We ran mBJ on SnGeSeTe (R3m) (+1.5% biaxial strain in the (0001) plane) and found that its computed E_g^dir is 0.672 eV.
We ran SOGGA on the magnesium molybdenum silicide MgMo2Si2 (P4/mbm) and found that its ΔH_f is -0.42 eV atom⁻¹.
We ran optB88-vdW on Hf2Sn (I4/mmm) and found that its softest optical mode frequency at q = 0 (negative if unstable) is 139.4 cm^-1.
When B2NP (Pmn21) (-1.5% uniaxial strain along [010]) is calculated with HSE06 hybrid DFT, the computed E_g^dir is 1.736 eV.